## Mn3ReGa4Si4 in I4mm, No. 107
r²SCAN+rVV10 results
remark: doubtful: it includes the strain energy of another functional's geometry
formation energy per atom: -0.20 eV per atom

## AuCuAl2Se4 in I-4, No. 82
DFT-HSE06 results
formation energy per atom: -0.71 eV per atom

## PZT 50/50 in Cm, No. 8
MS1 results
remark: doubtful: it includes the strain energy of another functional's geometry
formation energy per atom: -2.46 eV per atom

## VPtGe in P21/m
DFT-PBEsol results
formation energy per atom: -0.45 eV per atom

## calcium scandate in Cmcm, No. 63
DFT-r2SCAN results
formation energy per atom: -3.69 eV per atom

## Mg2Ge3S3Se2 in R-3m
DFT-HSE06 results
formation energy per atom: -0.64 eV per atom

## TaW7 in P4/mmm, No. 123
SCAN+rVV10 results
remark: doubtful: it includes the strain energy of another functional's geometry
formation energy per atom: -0.05 eV per atom

## MnCd3Se4 in P-42m, No. 111
DFT (LDA) results
remark: doubtful: it includes the strain energy of another functional's geometry
formation energy per atom: -0.37 eV per atom

## GaAlSb2 in Pmc2_1, No. 26
DFT-HSE06 results
remark: doubtful: it includes the strain energy of another functional's geometry
formation energy per atom: -0.26 eV per atom

## Sc3In2N5 in I4/mmm, No. 139
DFT-HSE06 results
remark: doubtful: it includes the strain energy of another functional's geometry
formation energy per atom: -1.14 eV per atom

## BaMgS2 in Pmmn
PET-MAD-S 1.6 (machine-learned potential) results
formation energy per atom: -2.08 eV per atom

## YTiN2 in R-3m, No. 166
PET-OMat-S (machine-learned potential) results
formation energy per atom: -1.68 eV per atom